galena (lead sulphide), substitutional Er on the Pb site | DD-RSH-CAM | distance from the Er atom to its nearest neighbour, S (charge +1) 2.76 Å | displacement of the Er atom from the lattice site (charge +1) 0.00 Å